DFT results

Ta3W2Ti (P4/mmm)
functional: PBEsol+DMFT
computed energy gap: 0.00 eV